DFT results

1. potassium lithium scandium bromide (K2LiScBr6) (I4/m, tetragonal), +1.5% biaxial strain in the (001) plane: GGA-PBEsol average in-plane stress (σxx + σyy)/2 (tensile > 0) 0.439 GPa
2. BaNiO3 (P63mc), +2.25% biaxial strain in the (0001) plane: GGA-PBEsol average in-plane stress (σxx + σyy)/2 (tensile > 0) 4.334 GPa
3. In1 Sb2 Sn1 (P4/mmm, tetragonal), -1% biaxial strain in the (001) plane: PBEsol+D3(BJ)-ATM+SOC average in-plane stress (σxx + σyy)/2 (tensile > 0) -1.935 GPa
4. Hf5Zn3 intermetallic (P4/mmm, tetragonal), -3% biaxial strain in the (001) plane: r²SCAN average in-plane stress (σxx + σyy)/2 (tensile > 0) -3.000 GPa
5. manganese rhodium cobalt silicide (MnRhCoSi) (F-43m, cubic), -3% biaxial strain in the (001) plane, other dimensions held: r²SCAN average in-plane stress (σxx + σyy)/2 (tensile > 0) -17.32 GPa
6. hafnium cobalt germanide (HfCoGe) (Pnma, orthorhombic), +2.4% biaxial strain in the (001) plane: r²SCAN average in-plane stress (σxx + σyy)/2 (tensile > 0) 5.923 GPa
7. ordered K0.5Na0.5TaO3 (Amm2, orthorhombic), +1.5% biaxial strain in the (100) plane: GGA-PBEsol (remark: doubtful) average in-plane stress (σxx + σyy)/2 (tensile > 0) 5.118 GPa
8. ordered In0.5Ga0.5Se0.25Te0.75 (R3m, rhombohedral), -3.6% biaxial strain in the (0001) plane, other dimensions held: r²SCAN average in-plane stress (σxx + σyy)/2 (tensile > 0) -4.256 GPa